Q: What does ωB97M-V//r2SCAN+rVV10 give for an inhibitor layer of acetic acid (bound by AcOH + OH* → C2H3O2* + H2O) on amorphous SiO₂ with a methylated surface, used as a model of SiOCH, having 2.8 Si-CH₃ and 1.4 OH per square nanometer (simulation cell cross-section 1.45 nm²) (remark: r2SCAN+rVV10 missed its lab check on layers' densities and losses; another form might fill its gaps; one patch of a glass that a learned potential made; the slab may have a lower form)?
A: The incremental reaction energy per molecule from 0 to 0.7 molecules per nm² is -0.04 eV and the incremental reaction energy per molecule from 0.7 to 1.4 molecules per nm² is 0.71 eV.

Task: estimate the BEEF-vdW on rev-vdW-DF2 geometries result for an ordered monolayer of the thiol C11H24OS (R-SH → RS* + H*, R = 11-hydroxyundecyl, H* on a surface anion) on bare monoclinic HfO2(001) (remark: not checked against measurements; a small difference, which magnifies errors; at one density or more, includes a rearrangement of the surface).
Answer: ΔE_rxn per additional molecule for a coverage change from 2.53 to 3.79 nm⁻² (exothermic if negative) -1.5 eV

Task: estimate the RPBE//r2SCAN+rVV10 result for an inhibitor layer of methoxytrimethylsilane (bound by SiMe3(OMe) → SiC4H11O* + ½ H2) on Mo (110), bare (simulation cell cross-section 1.54 nm²) (remark: r2SCAN+rVV10 missed its lab check on layers' densities and losses; its electronic state is in doubt).
Answer: incremental reaction energy per molecule from 2.6 to 3.3 molecules per nm² 3.19 eV

Q: What does r2SCAN+rVV10 on rev-vdW-DF2 geometries give for an ordered monolayer of the phosphonic acid C4H11O3P (R-PO(OH)2 → RPO3H* + ½ H2, R = butyl) on bare (100)-oriented copper surface (remark: not checked against measurements; a small difference, which magnifies errors; at one density or more, a proton has passed between the heads, so the equation gives their average form)?
A: The ΔE_rxn per additional molecule for a coverage change from 4.51 to 5.26 nm⁻² (exothermic if negative) is -1.9 eV.

Task: estimate the r2SCAN+rVV10 result for an inhibitor layer of (3-aminopropyl)triethoxysilane (bound by APTES → SiC7H18NO2* + C2H5O*) on W (110), bare (simulation cell cross-section 1.48 nm²) (remark: this method missed its lab check on layers' densities and losses).
Answer: incremental reaction energy per molecule from 0 to 0.7 molecules per nm² -4.26 eV, incremental reaction energy per molecule from 0.7 to 1.3 molecules per nm² -2.89 eV and incremental reaction energy per molecule from 1.3 to 2 molecules per nm² 1.32 eV

Q: What does BEEF-vdW on rev-vdW-DF2 geometries give for an ordered monolayer of the amine C10H6F17N (R-NH2 → RNH2*, R = 1H,1H,2H,2H-perfluorodecyl) on pristine α-Al₂O₃(0001) (remark: not checked against measurements; a small difference, which magnifies errors)?
A: The ΔE_rxn per additional molecule for a coverage change from 2.04 to 2.56 nm⁻² (exothermic if negative) is -0.9 eV and the ΔE_rxn per additional molecule for a coverage change from 2.56 to 3.41 nm⁻² (exothermic if negative) is -2.1 eV.

Q: What does r2SCAN+rVV10 give for an inhibitor layer of chlorotrimethylsilane (bound by SiMe3Cl → SiC3H9* + Cl*) on clean TiN(100) surface (simulation cell cross-section 1.78 nm²) (remark: this method missed its lab check on layers' densities and losses; its electronic state is in doubt)?
A: The incremental reaction energy per molecule from 0 to 0.6 molecules per nm² is -1.01 eV, the incremental reaction energy per molecule from 0.6 to 1.1 molecules per nm² is -0.92 eV, the incremental reaction energy per molecule from 1.1 to 1.7 molecules per nm² is -0.72 eV, the incremental reaction energy per molecule from 1.7 to 2.2 molecules per nm² is -0.56 eV and the incremental reaction energy per molecule from 2.2 to 2.8 molecules per nm² is 1.66 eV.

Q: What does optB88-vdW on rev-vdW-DF2 geometries give for an ordered monolayer of the phosphonic acid C12H11O3P (R-PO(OH)2 → RPO3H* + ½ H2, R = biphenyl-4-yl) on bare (0001)-oriented ruthenium surface (remark: not checked against measurements; a small difference, which magnifies errors)?
A: The ΔE_rxn per additional molecule for a coverage change from 3.17 to 3.97 nm⁻² (exothermic if negative) is -3.3 eV and the ΔE_rxn per additional molecule for a coverage change from 3.97 to 4.54 nm⁻² (exothermic if negative) is -2.9 eV.